Simulation summary

Compound, System, Theory, Result
gas-phase reaction SiF4 + CH3C(O)OH → SiF3OC(CH3)(O) + HF, -, ωB97X-D3(BJ), "d(Si-F) for the reacting bond of reactant 1 1.57 Å; Mayer bond order in reactant 1 of the Si–F bond involved in the reaction 1.20; Hirshfeld partial charge on the Si atom of the first reactant 0.69 e; second reactant's reacting H–O bond length 0.97 Å; H-O Mayer BO (reacting bond, reactant 2) 0.95"
transition structure for formation of GaHF2 and SiF(CH3)3 via gas-phase ligand exchange of GaF3 with SiH(CH3)3, singlet path, ωB97X-D3(BJ), length of the forming Si–F bond 1.99 Å; Mayer bond index for the forming Si-F bond 0.42
first intermediate in the aqueous cleavage of the Si-F bond of Si(SiH3)3-F (a cluster model of silicon after a halogen's etch) by water, "4 further explicit waters, in pure water, associative path; at this point: adduct", B3LYP-D4/C-PCM, Si-F bond distance (bond to the leaving group) 1.717 Å; Si-O bond length (entering group) 2.381 Å; new bond–leaving group bond angle 178 °
gas-phase reaction SiHCl2F + HF → SiCl2F2 + H2, -, ωB97X-D3(BJ), r_Si–F (new bond in product 1) 1.58 Å; Mayer's bond order for the new silicon-fluorine bond in the first-listed product 1.19; Hirshfeld atomic charge of silicon in product 1 0.50 e; new H-H bond length (product 2) 0.76 Å; second-product Mayer bond order for the new H-H bond 1.00